Computed values

At the PBEsol level, an isolated Pd adatom at the B-type step (triangular microfacet) on Rh(111) shows a distance to the nearest Rh atom (at the step's foot) of 2.59 Å, a Bader charge (at the step's foot) of -0.07 e and a magnitude of its Hirshfeld spin moment (at the step's foot) of 0.00 μB.